{"compound": "monoclinic AlGa₃N₄(010) [wurtzite (11-20)]/hexagonal AgCoO₂(0001) junction", "method": "r2SCAN+rVV10 with HSE06 band edges", "valence band discontinuity ΔE_v (positive if higher in AlGa₃N₄) [eV]": -1.16, "conduction band discontinuity ΔE_c (positive if higher in AlGa₃N₄) [eV]": -0.22}
{"compound": "NbS/6H-SiC(0001)", "method": "r2SCAN with HSE06 band edges", "remark": "this method failed its lab check", "Φ_Bn [eV]": -0.41, "Φ_Bp [eV]": 3.32}
{"compound": "amorphous B₀.₈La₀.₂O₁.₅ deposited on GaN", "method": "r2SCAN with hybrid band edges", "remark": "a learned potential made the glass; this method failed a lab check: barrier for electrons", "conduction band discontinuity ΔE_c (positive if higher in B₀.₈La₀.₂O₁.₅) [eV]": 3.482}
{"compound": "GaSe on SnSe2", "method": "r2SCAN+rVV10 with HSE06 band edges", "conduction band discontinuity ΔE_c (positive if higher in GaSe) [eV]": 1.671}